Ag$_{2}$GeHgTe$_{4}$ (I-4); r2SCAN meta-GGA; a 6.424 Å; cell length c 12.54 Å
Cr$_{8}$W (I4/mmm); r2SCAN meta-GGA; a 8.604 Å; cell length c 2.873 Å; density 9.367 g/cm^3; mean nearest-neighbour distance 2.426 Å; minimum nearest-neighbour distance 2.378 Å